## BiCu₃O₂(SeO₃)₂Cl francisite
BLYP results
ΔEf: -0.81 eV/atom

## OsAl2 [I4/mmm]
DFT (PBE) results
ΔEf: -0.55 eV/atom